DFT results

An O atom (bonded to 2 Ga and 1 Zn; 3.79 Å from the defect) at interstitial H (charge -1; as a hydroxyl; nearest metals Zn at 2.5 Å, In at 2.8 Å, Ga at 2.9 Å, In at 2.9 Å and Ga at 3.5 Å) in low-density amorphous structure of InGaZnO$_{4}$ at 4.75 grams per cubic centimetre was studied in DFT (r2SCAN) (remark: not checked against measurements; a learned potential made the glass; it may ionize in a larger cell; metals trap two of the electrons, and in HSE06 such forms are almost never as stable as charge +1; includes a lasting rearrangement of the glass; without the cell's charged background, about 0.2 eV higher per unit of positive charge; with the core hole its sign may differ), where its initial-state O 1s binding-energy shift (relative to its element's mean in the defect-free film) equals 0.20 eV and its initial-state O 1s binding-energy shift (relative to the same atom without the defect) equals 0.14 eV.

Within transition-state theory on optB88-vdW//r²SCAN+rVV10, the reaction O-H* + Hf(OiPr)4 → O-Hf(OiPr)3* + iPrOH (Hf(OiPr)4 = tetraisopropoxohafnium) at a full inhibitor layer of (dimethylamino)trimethylsilane (bound by SiMe3(NMe2) + H* → SiC3H9* + C2H7N; 2.8 per nm²) on amorphous SiO2 with 4.1 OH per nm² (1.45 nm² cell, gas at 10 Pa) (remark: not checked against measurements; one patch of a glass that a learned potential made; the slab has a lower form; with estimated vibrations) is found to have a Arrhenius activation energy of the reaction from the adsorbed state (250 °C) of 1.25 eV, a log10 of the rate constant of the reaction from the adsorbed state in s⁻¹ (250 °C) of -2.5, a log10 of the reverse rate constant in s⁻¹ (250 °C) of 10.4 and a log10 of the reaction probability per collision (250 °C) of -12.1.